DFT results

According to HSE06 on r2SCAN geometries, an O atom (bonded to 3 In; 2.94 Å from the defect) at an O vacancy (charge +2; the missing O was bonded to 1 In, 1 Ga and 1 Zn; nearest metals Zn at 2.0 Å, In at 2.3 Å, Ga at 2.5 Å, Zn at 3.1 Å and In at 3.3 Å) in InGaZnO4 (amorphous, quench rate = 270 K/ps) (remark: such values missed their lab check; a learned potential made the glass) has an oxygen-17 quadrupolar coupling C_Q of 5.19 MHz.